DFT results

- hexagonal HfS2 (space group P63/mmc): r²SCAN+rVV10 photon energy at which the absorption coefficient reaches 10 μm⁻¹ 1.710 eV, reflectivity at 589 nm 31.95 %, optical constant n at 589 nm 3.248, absorption index k at 589 nm 1.022, optical constant n at 193 nm 2.532, absorption index k at 193 nm 1.672 [observed: HfS2 (P-3m1): refractive index = 2.49]
- monoclinic ordered Al0.75Ga0.25O (space group C2), -2% biaxial strain in the (001) plane: GGA-PBEsol photon energy at which the absorption coefficient reaches 10 μm⁻¹ 2.363 eV, reflectivity at 589 nm 19.83 %, optical constant n at 589 nm 2.606, absorption index k at 589 nm 0.009, optical constant n at 193 nm 2.120, absorption index k at 193 nm 0.702
- chalcopyrite MgSiAs2, -4.5% biaxial strain in the (100) plane, other dimensions held: r²SCAN0 photon energy at which the absorption coefficient reaches 10 μm⁻¹ 3.906 eV, reflectivity at 589 nm 23.68 %, optical constant n at 589 nm 2.896, absorption index k at 589 nm 0.000, optical constant n at 193 nm 2.636, absorption index k at 193 nm 2.746
- tetragonal Ca3In2O6 (space group I4/mmm), on the lattice of Sr3In2O6: TM photon energy at which the absorption coefficient reaches 10 μm⁻¹ 3.345 eV, reflectivity at 589 nm 14.93 %, optical constant n at 589 nm 2.193, absorption index k at 589 nm 0.342, optical constant n at 193 nm 1.833, absorption index k at 193 nm 1.446
- monoclinic CdNb2O6 (space group C2/m), -1.2% biaxial strain in the (001) plane: GGA-PBEsol photon energy at which the absorption coefficient reaches 10 μm⁻¹ 4.159 eV, reflectivity at 589 nm 15.72 %, optical constant n at 589 nm 2.314, absorption index k at 589 nm 0.000, optical constant n at 193 nm 1.835, absorption index k at 193 nm 1.359
- monoclinic In3GaAl2As6 (space group Cm): vdW-DF-cx photon energy at which the absorption coefficient reaches 10 μm⁻¹ 1.706 eV, reflectivity at 589 nm 42.56 %, optical constant n at 589 nm 4.282, absorption index k at 589 nm 1.385, optical constant n at 193 nm 0.998, absorption index k at 193 nm 2.402
- monoclinic ordered GeTe0.5S1.5 (space group C2), -0.5% uniaxial strain along [010]: HSE photon energy at which the absorption coefficient reaches 10 μm⁻¹ 3.190 eV, reflectivity at 589 nm 19.78 %, optical constant n at 589 nm 2.602, absorption index k at 589 nm 0.000, optical constant n at 193 nm 2.069, absorption index k at 193 nm 1.795
- tetragonal BaAgPS4 (space group I-4): mBJ photon energy at which the absorption coefficient reaches 10 μm⁻¹ 4.163 eV, reflectivity at 589 nm 12.09 %, optical constant n at 589 nm 2.066, absorption index k at 589 nm 0.000, optical constant n at 193 nm 1.986, absorption index k at 193 nm 1.099
- KAlSiO4 (space group I-4): mBEEF photon energy at which the absorption coefficient reaches 10 μm⁻¹ 7.337 eV, reflectivity at 589 nm 4.026 %, optical constant n at 589 nm 1.502, absorption index k at 589 nm 0.000, optical constant n at 193 nm 1.681, absorption index k at 193 nm 0.004 [observed: KAlSiO4 (kaliophilite): refractive index = 1.532 (at 589 nm)]
- MgZnSnO4 (space group Cm): GGA-PBEsol photon energy at which the absorption coefficient reaches 10 μm⁻¹ 3.567 eV, reflectivity at 589 nm 12.84 %, optical constant n at 589 nm 2.115, absorption index k at 589 nm 0.064, absorption index k at 193 nm 0.626
- LaF3 (space group P63/mmc), +2% uniaxial strain along [0001], other dimensions held: HSE photon energy at which the absorption coefficient reaches 10 μm⁻¹ 9.834 eV, reflectivity at 589 nm 5.453 %, optical constant n at 589 nm 1.609, absorption index k at 589 nm 0.000, optical constant n at 193 nm 1.709, absorption index k at 193 nm 0.000 [observed: unstrained LaF3 (P-3c1): refractive index = 1.601 (single crystal, at 632.8 nm, 300 K)]
- tetragonal Ba2Sr4TiO8 (space group I4/mmm): GGA-PBEsol photon energy at which the absorption coefficient reaches 10 μm⁻¹ 3.338 eV, reflectivity at 589 nm 14.21 %, optical constant n at 589 nm 2.210, absorption index k at 589 nm 0.000, optical constant n at 193 nm 2.127, absorption index k at 193 nm 0.741
- orthorhombic Al2S3 (space group Pna21): TASK photon energy at which the absorption coefficient reaches 10 μm⁻¹ 4.712 eV, reflectivity at 589 nm 16.24 %, optical constant n at 589 nm 2.350, absorption index k at 589 nm 0.000, optical constant n at 193 nm 3.261, absorption index k at 193 nm 0.968
- brookite TiO2 (space group Pbca): TASK photon energy at which the absorption coefficient reaches 10 μm⁻¹ 3.788 eV, reflectivity at 589 nm 18.63 %, optical constant n at 589 nm 2.519, absorption index k at 589 nm 0.000, optical constant n at 193 nm 1.882, absorption index k at 193 nm 1.083 [observed: refractive index = 2.7 (brookite)]
- Pb2P2O7 (space group C2/m): mTASK photon energy at which the absorption coefficient reaches 10 μm⁻¹ 6.207 eV, reflectivity at 589 nm 7.017 %, optical constant n at 589 nm 1.721, absorption index k at 589 nm 0.000, optical constant n at 193 nm 2.239, absorption index k at 193 nm 0.292
- rhombohedral MgTiO3 (space group R-3c): GGA-PBEsol photon energy at which the absorption coefficient reaches 10 μm⁻¹ 2.838 eV, reflectivity at 589 nm 20.36 %, optical constant n at 589 nm 2.645, absorption index k at 589 nm 0.000, optical constant n at 193 nm 1.937, absorption index k at 193 nm 1.157 [observed: MgTiO3 (geikielite (hexagonal), R-3): refractive index = 2.19 (mean index)]
- orthorhombic Cd5ZnSTe5 (space group Pmm2): r²SCAN photon energy at which the absorption coefficient reaches 10 μm⁻¹ 2.544 eV, reflectivity at 589 nm 24.91 %, optical constant n at 589 nm 2.969, absorption index k at 589 nm 0.254, optical constant n at 193 nm 1.786, absorption index k at 193 nm 2.232
- Pb6S2SeTe3 (space group C2/m), -0.75% biaxial strain in the (001) plane: HSE photon energy at which the absorption coefficient reaches 10 μm⁻¹ 1.763 eV, reflectivity at 589 nm 53.52 %, optical constant n at 589 nm 6.184, absorption index k at 589 nm 1.269, optical constant n at 193 nm 0.847, absorption index k at 193 nm 1.511
- monoclinic Au2CdSiS3Se (space group Cm): evGW0@r²SCAN photon energy at which the absorption coefficient reaches 10 μm⁻¹ 3.180 eV, reflectivity at 589 nm 23.47 %, optical constant n at 589 nm 2.878, absorption index k at 589 nm 0.037, optical constant n at 193 nm 2.158, absorption index k at 193 nm 1.587
- tetragonal Ba3GeSe4 (space group P4/mmm), on the lattice of Ba3GeS4: r²SCAN photon energy at which the absorption coefficient reaches 10 μm⁻¹ 1.595 eV, reflectivity at 589 nm 34.97 %, optical constant n at 589 nm 3.401, absorption index k at 589 nm 1.244, optical constant n at 193 nm 2.101, absorption index k at 193 nm 1.387
- tetragonal ordered Hg0.6Zn0.4S (space group I-4m2): r²SCAN photon energy at which the absorption coefficient reaches 10 μm⁻¹ 2.257 eV, reflectivity at 589 nm 24.45 %, optical constant n at 589 nm 2.901, absorption index k at 589 nm 0.376, optical constant n at 193 nm 2.431, absorption index k at 193 nm 1.840
- monoclinic K2Zr2O5 (space group C2/m): r²SCAN photon energy at which the absorption coefficient reaches 10 μm⁻¹ 5.502 eV, reflectivity at 589 nm 8.620 %, optical constant n at 589 nm 1.831, absorption index k at 589 nm 0.000, optical constant n at 193 nm 2.542, absorption index k at 193 nm 0.595
- LuScTa2N4O2 (space group Fmm2): mBEEF photon energy at which the absorption coefficient reaches 10 μm⁻¹ 2.232 eV, reflectivity at 589 nm 31.96 %, optical constant n at 589 nm 3.570, absorption index k at 589 nm 0.320, optical constant n at 193 nm 1.892, absorption index k at 193 nm 1.579
- monoclinic MgCdAgInS4 (space group Cm): GGA-PBEsol photon energy at which the absorption coefficient reaches 10 μm⁻¹ 2.823 eV, reflectivity at 589 nm 21.09 %, optical constant n at 589 nm 2.668, absorption index k at 589 nm 0.264, optical constant n at 193 nm 2.308, absorption index k at 193 nm 1.647